Relaxed structures from a DFT study of the reaction O-InCl2* + H2O → O-InCl(OH)* + HCl (co-reactant's ligand exchange; following O-H* + InCl3 → O-InCl2* + HCl; the grafted In is bonded to one O and one OH of the surface) on hydroxylated rutile SnO2(110), with 4.7 terminal OH and 4.7 bridging OH per nm²

They can include metastable forms and reference structures, such as a clean host or a free molecule. Learned potentials proposed many of the starting structures, and made any amorphous part.

A slab (Cl2H25InO109Sn48), relaxed in r2SCAN+rVV10 with the first 90 atoms held:
185
Lattice="11.7086 0 0 4.0184 10.9974 0 0 0 30" pbc="T T F"
H 0.828 0.143 6.003
H 3.453 1.976 6.006
H 6.062 3.806 6
H 8.692 5.643 6.003
H 11.317 7.475 6.007
H 13.927 9.304 6.001
O 2.922 1.295 6.444
O 5.537 3.125 6.444
O 8.164 4.962 6.444
O 10.786 6.794 6.445
O 13.402 8.622 6.445
O 4.319 10.459 6.444
H 6.565 1.755 6.693
H 9.187 3.588 6.692
H 11.807 5.422 6.694
H 2.718 7.256 6.695
H 5.341 9.089 6.694
H 7.963 10.921 6.693
O 7.095 1.01 7.107
O 9.716 2.843 7.107
O 12.337 4.676 7.109
O 3.249 6.51 7.108
O 5.871 8.343 7.108
O 8.492 10.176 7.108
O 9.669 0.12 8.24
O 12.29 1.953 8.241
O 3.202 3.786 8.242
O 5.824 5.619 8.24
O 8.445 7.452 8.241
O 11.066 9.284 8.242
Sn 2.659 1.777 8.392
Sn 5.279 3.61 8.392
Sn 7.901 5.443 8.391
Sn 10.522 7.275 8.392
Sn 13.143 9.109 8.392
Sn 4.056 10.942 8.392
Sn 8.5 1.793 8.464
Sn 11.122 3.626 8.466
Sn 2.034 5.459 8.466
Sn 4.655 7.292 8.465
Sn 7.277 9.125 8.466
Sn 9.898 10.958 8.466
O 4.719 1.633 8.638
O 7.339 3.466 8.635
O 9.961 5.299 8.638
O 12.582 7.132 8.639
O 3.494 8.965 8.635
O 6.116 10.798 8.637
O 7.262 0.776 9.745
O 9.883 2.609 9.745
O 12.504 4.442 9.746
O 3.417 6.274 9.745
O 6.038 8.107 9.745
O 8.659 9.94 9.746
O 11.658 0.071 10.449
O 2.571 1.904 10.45
O 5.192 3.738 10.449
O 7.813 5.571 10.449
O 10.434 7.403 10.45
O 13.055 9.236 10.45
Sn 1.314 0.911 11.747
O 5.114 1.058 11.712
Sn 3.936 2.744 11.747
O 7.735 2.891 11.712
Sn 6.556 4.577 11.747
O 10.356 4.724 11.713
Sn 9.178 6.41 11.747
O 12.977 6.557 11.713
Sn 11.799 8.243 11.747
O 3.89 8.39 11.713
Sn 14.42 10.076 11.748
O 6.511 10.223 11.714
Sn 7.173 0.905 11.802
Sn 9.794 2.737 11.802
Sn 12.415 4.57 11.802
Sn 3.328 6.403 11.802
Sn 5.949 8.236 11.802
Sn 8.57 10.069 11.803
O 9.226 0.759 11.857
O 11.847 2.592 11.857
O 2.76 4.425 11.857
O 5.381 6.258 11.858
O 8.002 8.091 11.858
O 10.623 9.924 11.857
O 2.657 1.782 13.054
O 5.278 3.615 13.054
O 7.899 5.448 13.054
O 10.52 7.281 13.055
O 13.141 9.114 13.055
O 4.054 10.947 13.054
O 7.123 0.974 13.848
O 9.742 2.81 13.847
O 12.364 4.644 13.847
O 3.277 6.47 13.847
O 5.902 8.305 13.847
O 8.526 10.137 13.848
O 9.645 0.165 15.042
O 12.262 1.997 15.041
O 5.797 5.665 15.043
O 8.415 7.494 15.046
Sn 11.697 0.018 15.101
Sn 2.605 1.85 15.105
Sn 5.228 3.684 15.099
O 3.174 3.831 15.054
Sn 7.85 5.516 15.102
Sn 4.621 7.343 15.144
Sn 10.47 7.35 15.096
Sn 13.097 9.187 15.102
O 11.042 9.329 15.059
Sn 5.845 0.014 15.161
O 4.664 1.699 15.187
Sn 8.468 1.845 15.156
O 7.287 3.532 15.189
Sn 11.086 3.676 15.153
O 9.907 5.364 15.189
Sn 13.708 5.513 15.155
O 12.531 7.199 15.191
O 3.446 9.027 15.183
Sn 7.243 9.177 15.15
O 6.066 10.86 15.183
O 7.213 0.854 16.449
O 12.448 4.523 16.446
O 9.833 2.686 16.455
O 3.367 6.366 16.455
O 5.972 8.191 16.453
O 8.599 10.009 16.454
O 10.38 7.466 17.15
O 11.625 0.118 17.151
O 2.511 1.954 17.163
O 5.139 3.82 17.153
O 7.753 5.649 17.162
O 13.044 9.301 17.161
O 5.061 1.118 18.217
O 7.692 2.959 18.262
O 10.308 4.788 18.275
O 12.935 6.62 18.264
O 6.467 10.267 18.322
Sn 3.903 2.782 18.425
Sn 6.524 4.616 18.442
Sn 9.145 6.452 18.438
Sn 11.767 8.295 18.406
O 3.847 8.438 18.386
Sn 1.271 0.946 18.466
Sn 7.116 0.983 18.509
Sn 9.749 2.803 18.52
Sn 12.366 4.638 18.497
Sn 3.282 6.458 18.511
Sn 5.903 8.305 18.5
Sn 8.531 10.138 18.514
Sn 14.399 10.147 18.465
O 9.185 0.805 18.65
O 11.827 2.643 18.647
O 2.735 4.461 18.631
O 10.606 9.963 18.619
O 5.356 6.299 18.691
O 7.976 8.124 18.669
O 2.686 1.761 19.798
O 5.306 3.566 19.786
O 7.926 5.409 19.806
O 10.552 7.252 19.784
O 13.139 9.079 19.789
O 4.079 10.918 19.768
H 5.84 2.809 20.196
H 8.452 4.663 20.224
H 11.081 6.517 20.206
H 13.613 8.33 20.224
H 3.224 1.053 20.251
O 6.814 1.469 20.441
O 8.401 10.703 20.439
O 9.516 3.308 20.461
O 12.163 5.142 20.453
O 2.893 6.774 20.505
O 5.762 8.615 20.536
H 13.931 6.119 20.775
H 6.248 0.798 20.855
H 11.68 4.454 20.934
H 9.112 2.591 20.97
H 7.943 10.096 21.035
H 5.985 7.835 21.058
H 3.554 7.469 21.735
In 4.492 10.058 21.658
O 3.929 8.055 22.474
Cl 14.133 10.812 22.578
Cl 6.307 10.941 22.854
H 3.206 8.215 23.095

A slab (Cl2H25InO109Sn48), relaxed in r2SCAN+rVV10 with the first 90 atoms held:
185
Lattice="11.7086 0 0 4.0184 10.9974 0 0 0 30" pbc="T T F"
H 0.828 0.143 6.003
H 3.453 1.976 6.006
H 6.062 3.806 6
H 8.692 5.643 6.003
H 11.317 7.475 6.007
H 13.927 9.304 6.001
O 2.922 1.295 6.444
O 5.537 3.125 6.444
O 8.164 4.962 6.444
O 10.786 6.794 6.445
O 13.402 8.622 6.445
O 4.319 10.459 6.444
H 6.565 1.755 6.693
H 9.187 3.588 6.692
H 11.807 5.422 6.694
H 2.718 7.256 6.695
H 5.341 9.089 6.694
H 7.963 10.921 6.693
O 7.095 1.01 7.107
O 9.716 2.843 7.107
O 12.337 4.676 7.109
O 3.249 6.51 7.108
O 5.871 8.343 7.108
O 8.492 10.176 7.108
O 9.669 0.12 8.24
O 12.29 1.953 8.241
O 3.202 3.786 8.242
O 5.824 5.619 8.24
O 8.445 7.452 8.241
O 11.066 9.284 8.242
Sn 2.659 1.777 8.392
Sn 5.279 3.61 8.392
Sn 7.901 5.443 8.391
Sn 10.522 7.275 8.392
Sn 13.143 9.109 8.392
Sn 4.056 10.942 8.392
Sn 8.5 1.793 8.464
Sn 11.122 3.626 8.466
Sn 2.034 5.459 8.466
Sn 4.655 7.292 8.465
Sn 7.277 9.125 8.466
Sn 9.898 10.958 8.466
O 4.719 1.633 8.638
O 7.339 3.466 8.635
O 9.961 5.299 8.638
O 12.582 7.132 8.639
O 3.494 8.965 8.635
O 6.116 10.798 8.637
O 7.262 0.776 9.745
O 9.883 2.609 9.745
O 12.504 4.442 9.746
O 3.417 6.274 9.745
O 6.038 8.107 9.745
O 8.659 9.94 9.746
O 11.658 0.071 10.449
O 2.571 1.904 10.45
O 5.192 3.738 10.449
O 7.813 5.571 10.449
O 10.434 7.403 10.45
O 13.055 9.236 10.45
Sn 1.314 0.911 11.747
O 5.114 1.058 11.712
Sn 3.936 2.744 11.747
O 7.735 2.891 11.712
Sn 6.556 4.577 11.747
O 10.356 4.724 11.713
Sn 9.178 6.41 11.747
O 12.977 6.557 11.713
Sn 11.799 8.243 11.747
O 3.89 8.39 11.713
Sn 14.42 10.076 11.748
O 6.511 10.223 11.714
Sn 7.173 0.905 11.802
Sn 9.794 2.737 11.802
Sn 12.415 4.57 11.802
Sn 3.328 6.403 11.802
Sn 5.949 8.236 11.802
Sn 8.57 10.069 11.803
O 9.226 0.759 11.857
O 11.847 2.592 11.857
O 2.76 4.425 11.857
O 5.381 6.258 11.858
O 8.002 8.091 11.858
O 10.623 9.924 11.857
O 2.657 1.782 13.054
O 5.278 3.615 13.054
O 7.899 5.448 13.054
O 10.52 7.281 13.055
O 13.141 9.114 13.055
O 4.054 10.947 13.054
O 7.126 0.971 13.845
O 9.749 2.806 13.848
O 12.371 4.638 13.85
O 3.285 6.467 13.851
O 5.903 8.298 13.852
O 8.523 10.13 13.85
O 12.266 1.999 15.046
Sn 11.7 0.015 15.087
O 9.642 0.162 15.053
Sn 2.609 1.846 15.097
Sn 5.23 3.684 15.097
O 3.174 3.827 15.061
Sn 7.857 5.514 15.104
O 5.804 5.664 15.064
Sn 10.472 7.347 15.103
O 8.418 7.493 15.058
Sn 13.093 9.18 15.101
O 11.036 9.325 15.064
Sn 5.84 0.011 15.155
O 4.666 1.697 15.178
Sn 8.471 1.845 15.154
O 7.29 3.532 15.189
Sn 11.092 3.679 15.158
O 9.912 5.363 15.184
Sn 13.709 5.511 15.16
O 12.529 7.195 15.185
Sn 4.625 7.345 15.165
O 3.442 9.024 15.18
Sn 7.239 9.172 15.16
O 6.068 10.859 15.171
O 7.195 0.867 16.437
O 9.827 2.707 16.454
O 12.43 4.55 16.465
O 3.369 6.349 16.455
O 5.973 8.21 16.476
O 8.588 10.018 16.462
O 11.647 0.112 17.12
O 2.535 1.929 17.151
O 5.155 3.793 17.152
O 7.798 5.629 17.169
O 10.392 7.441 17.168
O 13.026 9.271 17.155
O 5.07 1.114 18.249
O 7.702 2.957 18.303
O 12.968 6.636 18.305
O 3.83 8.429 18.322
Sn 1.27 0.958 18.432
Sn 3.907 2.772 18.421
Sn 6.537 4.612 18.421
O 10.301 4.77 18.382
Sn 11.772 8.279 18.436
Sn 14.403 10.13 18.404
O 6.462 10.267 18.39
O 9.184 0.785 18.53
Sn 7.128 0.962 18.49
Sn 9.766 2.776 18.522
Sn 12.371 4.647 18.535
Sn 3.301 6.445 18.51
Sn 9.15 6.455 18.466
Sn 8.532 10.128 18.523
O 11.841 2.65 18.621
O 2.736 4.431 18.61
O 5.399 6.294 18.614
Sn 5.884 8.311 18.554
O 10.597 9.948 18.605
O 7.964 8.123 18.711
O 13.102 9.195 19.748
O 4.02 10.984 19.706
O 2.685 1.749 19.8
O 5.301 3.584 19.793
O 7.911 5.415 19.826
O 10.564 7.239 19.811
H 3.231 1.034 20.237
H 5.832 2.844 20.207
H 11.09 6.486 20.224
H 8.412 4.722 20.305
O 6.896 1.443 20.442
O 9.549 2.894 20.532
O 12.116 5.109 20.483
O 3.263 6.579 20.517
O 8.419 10.697 20.452
O 5.497 8.567 20.586
H 13.396 8.918 20.641
H 8.77 2.359 20.767
H 12.941 5.498 20.813
H 4.872 7.845 20.803
H 6.342 0.776 20.876
H 3.665 5.785 20.89
H 8.031 10.065 21.07
H 10.804 1.991 21.45
In 4.541 10.356 21.61
O 11.415 1.479 22.041
H 12.054 2.105 22.396
Cl 14.42 9.197 22.555
Cl 6.405 10.934 22.904

A slab (Cl2H25InO109Sn48), relaxed in r2SCAN+rVV10 with the first 90 atoms held:
185
Lattice="11.7086 0 0 4.0184 10.9974 0 0 0 30" pbc="T T F"
H 0.828 0.143 6.003
H 3.453 1.976 6.006
H 6.062 3.806 6
H 8.692 5.643 6.003
H 11.317 7.475 6.007
H 13.927 9.304 6.001
O 2.922 1.295 6.444
O 5.537 3.125 6.444
O 8.164 4.962 6.444
O 10.786 6.794 6.445
O 13.402 8.622 6.445
O 4.319 10.459 6.444
H 6.565 1.755 6.693
H 9.187 3.588 6.692
H 11.807 5.422 6.694
H 2.718 7.256 6.695
H 5.341 9.089 6.694
H 7.963 10.921 6.693
O 7.095 1.01 7.107
O 9.716 2.843 7.107
O 12.337 4.676 7.109
O 3.249 6.51 7.108
O 5.871 8.343 7.108
O 8.492 10.176 7.108
O 9.669 0.12 8.24
O 12.29 1.953 8.241
O 3.202 3.786 8.242
O 5.824 5.619 8.24
O 8.445 7.452 8.241
O 11.066 9.284 8.242
Sn 2.659 1.777 8.392
Sn 5.279 3.61 8.392
Sn 7.901 5.443 8.391
Sn 10.522 7.275 8.392
Sn 13.143 9.109 8.392
Sn 4.056 10.942 8.392
Sn 8.5 1.793 8.464
Sn 11.122 3.626 8.466
Sn 2.034 5.459 8.466
Sn 4.655 7.292 8.465
Sn 7.277 9.125 8.466
Sn 9.898 10.958 8.466
O 4.719 1.633 8.638
O 7.339 3.466 8.635
O 9.961 5.299 8.638
O 12.582 7.132 8.639
O 3.494 8.965 8.635
O 6.116 10.798 8.637
O 7.262 0.776 9.745
O 9.883 2.609 9.745
O 12.504 4.442 9.746
O 3.417 6.274 9.745
O 6.038 8.107 9.745
O 8.659 9.94 9.746
O 11.658 0.071 10.449
O 2.571 1.904 10.45
O 5.192 3.738 10.449
O 7.813 5.571 10.449
O 10.434 7.403 10.45
O 13.055 9.236 10.45
Sn 1.314 0.911 11.747
O 5.114 1.058 11.712
Sn 3.936 2.744 11.747
O 7.735 2.891 11.712
Sn 6.556 4.577 11.747
O 10.356 4.724 11.713
Sn 9.178 6.41 11.747
O 12.977 6.557 11.713
Sn 11.799 8.243 11.747
O 3.89 8.39 11.713
Sn 14.42 10.076 11.748
O 6.511 10.223 11.714
Sn 7.173 0.905 11.802
Sn 9.794 2.737 11.802
Sn 12.415 4.57 11.802
Sn 3.328 6.403 11.802
Sn 5.949 8.236 11.802
Sn 8.57 10.069 11.803
O 9.226 0.759 11.857
O 11.847 2.592 11.857
O 2.76 4.425 11.857
O 5.381 6.258 11.858
O 8.002 8.091 11.858
O 10.623 9.924 11.857
O 2.657 1.782 13.054
O 5.278 3.615 13.054
O 7.899 5.448 13.054
O 10.52 7.281 13.055
O 13.141 9.114 13.055
O 4.054 10.947 13.054
O 7.121 0.97 13.849
O 9.743 2.807 13.847
O 12.363 4.64 13.844
O 3.287 6.474 13.848
O 5.904 8.302 13.852
O 8.526 10.134 13.853
O 9.641 0.162 15.047
O 12.264 2 15.041
O 3.176 3.83 15.05
Sn 11.698 0.016 15.088
Sn 2.609 1.849 15.098
Sn 5.229 3.685 15.099
Sn 7.852 5.514 15.105
Sn 13.71 5.513 15.138
O 5.8 5.666 15.057
Sn 10.471 7.35 15.104
O 8.418 7.491 15.058
Sn 13.093 9.183 15.099
O 11.038 9.329 15.06
Sn 5.842 0.014 15.168
O 4.667 1.7 15.182
Sn 8.464 1.842 15.154
O 7.287 3.532 15.192
Sn 11.087 3.676 15.155
O 9.91 5.364 15.191
O 12.529 7.197 15.188
Sn 4.627 7.349 15.166
O 3.442 9.025 15.175
Sn 7.241 9.174 15.16
O 6.068 10.862 15.181
O 12.449 4.541 16.442
O 3.359 6.346 16.449
O 7.201 0.871 16.457
O 9.819 2.696 16.451
O 5.981 8.201 16.474
O 8.596 10.008 16.464
O 11.631 0.117 17.12
O 2.533 1.953 17.151
O 5.149 3.807 17.158
O 7.772 5.629 17.17
O 10.389 7.465 17.169
O 13.024 9.284 17.155
O 5.057 1.108 18.227
O 7.711 2.962 18.341
O 10.308 4.792 18.299
O 12.935 6.614 18.322
O 3.836 8.443 18.27
Sn 1.273 0.95 18.425
Sn 3.91 2.777 18.428
Sn 6.526 4.616 18.446
Sn 9.143 6.456 18.444
Sn 11.776 8.291 18.439
Sn 14.398 10.136 18.415
O 6.468 10.271 18.367
Sn 7.117 0.977 18.525
Sn 9.764 2.782 18.514
Sn 12.367 4.633 18.494
Sn 3.292 6.457 18.496
Sn 8.534 10.128 18.525
O 9.177 0.79 18.611
O 11.843 2.64 18.552
O 5.374 6.298 18.646
Sn 5.879 8.32 18.554
O 10.61 9.952 18.623
O 2.735 4.457 18.677
O 7.959 8.121 18.703
O 4.028 10.983 19.709
O 2.658 1.789 19.785
O 5.309 3.559 19.794
O 7.92 5.414 19.822
O 10.541 7.258 19.81
O 13.168 9.101 19.799
H 5.839 2.798 20.204
H 3.151 1.1 20.3
H 8.402 4.696 20.289
H 11.036 6.541 20.275
H 13.665 8.399 20.286
O 3.176 6.946 20.445
O 6.76 1.403 20.458
O 9.693 3.064 20.513
O 11.947 4.912 20.466
O 8.42 10.666 20.457
O 5.512 8.596 20.582
H 10.458 3.635 20.719
H 6.117 0.752 20.791
H 4.938 7.841 20.824
H 12.664 4.689 21.068
H 2.968 6.236 21.06
H 8.009 10.028 21.052
H 10.16 1.619 21.444
In 4.389 10.288 21.637
O 10.471 0.899 22.052
H 9.691 0.542 22.488
Cl 2.174 0.354 22.683
Cl 14.74 8.871 22.934

A slab (Cl2H25InO109Sn48), relaxed in r2SCAN+rVV10 with the first 90 atoms held:
185
Lattice="11.7086 0 0 4.0184 10.9974 0 0 0 30" pbc="T T F"
H 0.828 0.143 6.003
H 3.453 1.976 6.006
H 6.062 3.806 6
H 8.692 5.643 6.003
H 11.317 7.475 6.007
H 13.927 9.304 6.001
O 2.922 1.295 6.444
O 5.537 3.125 6.444
O 8.164 4.962 6.444
O 10.786 6.794 6.445
O 13.402 8.622 6.445
O 4.319 10.459 6.444
H 6.565 1.755 6.693
H 9.187 3.588 6.692
H 11.807 5.422 6.694
H 2.718 7.256 6.695
H 5.341 9.089 6.694
H 7.963 10.921 6.693
O 7.095 1.01 7.107
O 9.716 2.843 7.107
O 12.337 4.676 7.109
O 3.249 6.51 7.108
O 5.871 8.343 7.108
O 8.492 10.176 7.108
O 9.669 0.12 8.24
O 12.29 1.953 8.241
O 3.202 3.786 8.242
O 5.824 5.618 8.24
O 8.445 7.452 8.241
O 11.066 9.284 8.242
Sn 2.659 1.777 8.392
Sn 5.279 3.61 8.392
Sn 7.901 5.443 8.391
Sn 10.522 7.275 8.392
Sn 13.143 9.109 8.392
Sn 4.056 10.942 8.392
Sn 8.5 1.793 8.464
Sn 11.122 3.626 8.466
Sn 2.034 5.459 8.466
Sn 4.655 7.292 8.465
Sn 7.277 9.125 8.466
Sn 9.898 10.958 8.466
O 4.719 1.633 8.638
O 7.339 3.466 8.635
O 9.961 5.299 8.638
O 12.582 7.132 8.638
O 3.494 8.965 8.635
O 6.116 10.798 8.637
O 7.262 0.776 9.745
O 9.883 2.609 9.745
O 12.504 4.442 9.746
O 3.417 6.274 9.746
O 6.038 8.107 9.745
O 8.659 9.94 9.746
O 11.658 0.071 10.449
O 2.571 1.904 10.45
O 5.192 3.738 10.449
O 7.813 5.57 10.449
O 10.434 7.403 10.45
O 13.056 9.236 10.45
Sn 1.314 0.911 11.747
O 5.114 1.058 11.712
Sn 3.936 2.744 11.747
O 7.735 2.891 11.712
Sn 6.556 4.577 11.747
O 10.356 4.724 11.713
Sn 9.178 6.41 11.747
O 12.977 6.557 11.713
Sn 11.799 8.243 11.747
O 3.89 8.39 11.713
Sn 14.42 10.076 11.748
O 6.511 10.223 11.714
Sn 7.173 0.904 11.802
Sn 9.794 2.737 11.802
Sn 12.415 4.57 11.802
Sn 3.328 6.403 11.802
Sn 5.949 8.236 11.802
Sn 8.57 10.069 11.802
O 9.226 0.759 11.857
O 11.847 2.592 11.857
O 2.76 4.425 11.858
O 5.381 6.258 11.858
O 8.002 8.091 11.858
O 10.623 9.924 11.857
O 2.657 1.782 13.054
O 5.278 3.615 13.054
O 7.899 5.448 13.054
O 10.52 7.28 13.054
O 13.141 9.114 13.054
O 4.054 10.947 13.054
O 7.125 0.971 13.848
O 9.745 2.805 13.846
O 12.37 4.642 13.847
O 3.28 6.468 13.849
O 5.902 8.3 13.848
O 8.528 10.133 13.848
O 12.264 1.999 15.041
O 5.798 5.664 15.049
Sn 11.699 0.018 15.095
O 9.643 0.16 15.054
Sn 2.606 1.847 15.104
Sn 5.23 3.682 15.099
O 3.175 3.829 15.059
Sn 7.851 5.515 15.101
Sn 10.472 7.349 15.101
O 8.417 7.495 15.053
Sn 13.098 9.179 15.103
O 11.043 9.327 15.064
Sn 5.844 0.011 15.16
O 4.666 1.697 15.183
Sn 8.469 1.844 15.155
O 7.289 3.53 15.185
Sn 11.088 3.679 15.151
O 9.908 5.364 15.184
Sn 13.712 5.512 15.16
O 12.531 7.196 15.189
Sn 4.62 7.341 15.151
O 3.446 9.027 15.184
Sn 7.243 9.176 15.15
O 6.067 10.858 15.172
O 7.211 0.851 16.447
O 12.437 4.54 16.448
O 9.832 2.691 16.451
O 3.36 6.374 16.464
O 5.969 8.2 16.455
O 8.596 10.012 16.456
O 11.638 0.117 17.139
O 5.149 3.808 17.149
O 2.517 1.932 17.158
O 7.767 5.642 17.159
O 10.395 7.46 17.161
O 13.049 9.27 17.168
O 5.059 1.114 18.228
O 7.691 2.958 18.265
O 10.311 4.79 18.281
O 12.948 6.634 18.328
O 6.461 10.262 18.335
Sn 3.901 2.779 18.416
Sn 6.528 4.616 18.436
Sn 9.148 6.452 18.442
Sn 11.767 8.293 18.434
O 3.841 8.431 18.411
Sn 14.403 10.15 18.43
Sn 1.271 0.948 18.468
Sn 7.116 0.983 18.502
Sn 9.75 2.806 18.516
Sn 12.368 4.639 18.501
Sn 3.291 6.447 18.534
Sn 5.903 8.301 18.504
Sn 8.524 10.137 18.519
O 9.186 0.812 18.625
O 11.826 2.641 18.636
O 2.725 4.441 18.57
O 10.597 9.96 18.632
O 5.375 6.3 18.654
O 7.979 8.123 18.67
O 2.684 1.765 19.796
O 5.303 3.567 19.779
O 7.928 5.407 19.805
O 10.555 7.248 19.804
O 13.152 9.125 19.776
O 4.059 10.924 19.751
H 5.832 2.82 20.197
H 8.454 4.661 20.224
H 11.087 6.513 20.219
H 3.214 1.053 20.254
O 6.825 1.433 20.445
O 9.514 3.299 20.46
O 12.166 5.112 20.462
O 5.757 8.594 20.547
O 8.373 10.686 20.455
O 3.135 6.438 20.551
H 12.946 9.612 20.599
H 6.222 0.781 20.837
H 2.351 5.914 20.79
H 11.674 4.419 20.926
H 9.1 2.582 20.961
H 5.893 7.778 21.044
H 7.894 10.065 21.019
H 3.459 7.356 21.572
In 4.358 9.978 21.604
O 3.726 8.035 22.34
Cl 13.847 10.733 22.316
H 14.65 8.171 22.884
Cl 6.045 10.987 22.873

A slab (Cl2H23InO108Sn48), relaxed in r2SCAN+rVV10 with the first 90 atoms held:
182
Lattice="11.7086 0 0 4.0184 10.9974 0 0 0 30" pbc="T T F"
H 0.828 0.143 6.003
H 3.453 1.976 6.006
H 6.062 3.806 6
H 8.692 5.643 6.003
H 11.317 7.475 6.007
H 13.927 9.304 6.001
O 2.922 1.295 6.444
O 5.537 3.125 6.444
O 8.164 4.962 6.444
O 10.786 6.794 6.445
O 13.402 8.622 6.445
O 4.319 10.459 6.444
H 6.565 1.755 6.693
H 9.187 3.588 6.692
H 11.807 5.422 6.694
H 2.718 7.256 6.695
H 5.341 9.089 6.694
H 7.963 10.921 6.693
O 7.095 1.01 7.107
O 9.716 2.843 7.107
O 12.337 4.676 7.109
O 3.249 6.51 7.108
O 5.871 8.343 7.108
O 8.492 10.176 7.108
O 9.669 0.12 8.24
O 12.29 1.953 8.241
O 3.202 3.786 8.242
O 5.824 5.618 8.24
O 8.445 7.452 8.241
O 11.066 9.284 8.242
Sn 2.659 1.777 8.392
Sn 5.279 3.61 8.392
Sn 7.901 5.443 8.391
Sn 10.522 7.275 8.392
Sn 13.143 9.109 8.392
Sn 4.056 10.942 8.392
Sn 8.5 1.793 8.464
Sn 11.122 3.626 8.466
Sn 2.034 5.459 8.466
Sn 4.655 7.292 8.465
Sn 7.277 9.125 8.466
Sn 9.898 10.958 8.466
O 4.719 1.633 8.638
O 7.339 3.466 8.635
O 9.961 5.299 8.638
O 12.582 7.132 8.638
O 3.494 8.965 8.635
O 6.116 10.798 8.637
O 7.262 0.776 9.745
O 9.883 2.609 9.745
O 12.504 4.442 9.746
O 3.417 6.274 9.746
O 6.038 8.107 9.745
O 8.659 9.94 9.746
O 11.658 0.071 10.449
O 2.571 1.904 10.45
O 5.192 3.738 10.449
O 7.813 5.57 10.449
O 10.434 7.403 10.45
O 13.056 9.236 10.45
Sn 1.314 0.911 11.747
O 5.114 1.058 11.712
Sn 3.936 2.744 11.747
O 7.735 2.891 11.712
Sn 6.556 4.577 11.747
O 10.356 4.724 11.713
Sn 9.178 6.41 11.747
O 12.977 6.557 11.713
Sn 11.799 8.243 11.747
O 3.89 8.39 11.713
Sn 14.42 10.076 11.748
O 6.511 10.223 11.714
Sn 7.173 0.904 11.802
Sn 9.794 2.737 11.802
Sn 12.415 4.57 11.802
Sn 3.328 6.403 11.802
Sn 5.949 8.236 11.802
Sn 8.57 10.069 11.802
O 9.226 0.759 11.857
O 11.847 2.592 11.857
O 2.76 4.425 11.858
O 5.381 6.258 11.858
O 8.002 8.091 11.858
O 10.623 9.924 11.857
O 2.657 1.782 13.054
O 5.278 3.615 13.054
O 7.899 5.448 13.054
O 10.52 7.28 13.054
O 13.141 9.114 13.054
O 4.054 10.947 13.054
O 7.122 0.971 13.848
O 9.744 2.808 13.846
O 12.367 4.642 13.847
O 3.28 6.469 13.846
O 5.904 8.304 13.846
O 8.526 10.136 13.851
O 9.644 0.165 15.047
O 12.264 1.998 15.04
O 5.799 5.665 15.049
O 8.42 7.495 15.049
Sn 11.698 0.018 15.099
Sn 2.606 1.847 15.102
Sn 5.229 3.683 15.095
O 3.173 3.827 15.055
Sn 7.853 5.516 15.1
Sn 4.623 7.346 15.149
Sn 10.473 7.349 15.102
Sn 13.095 9.185 15.104
O 11.038 9.327 15.063
Sn 5.84 0.012 15.165
O 4.664 1.697 15.184
Sn 8.467 1.844 15.153
O 7.289 3.531 15.182
Sn 11.089 3.678 15.15
O 9.912 5.363 15.187
Sn 13.708 5.51 15.153
O 12.531 7.197 15.189
O 3.445 9.029 15.182
Sn 7.245 9.176 15.152
O 6.065 10.858 15.183
O 7.21 0.851 16.446
O 9.839 2.688 16.45
O 3.359 6.365 16.445
O 12.445 4.524 16.454
O 5.98 8.199 16.45
O 8.584 10.024 16.468
O 5.147 3.799 17.142
O 11.628 0.135 17.151
O 2.512 1.938 17.161
O 7.779 5.636 17.155
O 10.391 7.462 17.163
O 13.035 9.296 17.163
O 5.075 1.12 18.242
O 7.702 2.961 18.24
O 10.317 4.787 18.312
O 12.935 6.624 18.288
O 3.861 8.453 18.307
Sn 3.906 2.779 18.418
Sn 6.528 4.611 18.421
Sn 9.147 6.452 18.445
Sn 11.774 8.294 18.43
O 6.445 10.252 18.404
Sn 1.264 0.954 18.466
Sn 7.122 0.974 18.502
Sn 9.745 2.799 18.506
Sn 12.376 4.644 18.514
Sn 3.285 6.463 18.495
Sn 5.91 8.281 18.507
Sn 8.524 10.135 18.536
Sn 14.408 10.138 18.451
O 9.188 0.796 18.618
O 2.742 4.455 18.612
O 5.369 6.285 18.602
O 10.6 9.958 18.642
O 11.817 2.649 18.695
O 7.971 8.119 18.654
O 2.683 1.769 19.788
O 5.306 3.569 19.776
O 7.915 5.408 19.796
O 10.546 7.257 19.801
O 13.146 9.114 19.792
O 4.044 10.967 19.787
H 5.822 2.811 20.193
H 8.413 4.672 20.242
H 3.195 1.044 20.253
H 11.05 6.548 20.273
H 13.636 8.454 20.334
O 6.759 1.403 20.441
O 9.286 3.123 20.458
O 12.231 5.138 20.471
O 3.186 6.885 20.456
O 8.195 10.578 20.46
O 5.585 8.363 20.581
H 4.923 7.655 20.754
H 7.582 1.711 20.853
H 2.677 6.222 20.941
H 9.008 10.829 20.92
H 10.038 3.07 21.056
H 12.212 4.387 21.071
In 4.751 10.056 21.542
Cl 2.015 0.575 22.743
Cl 14.621 9.251 22.74
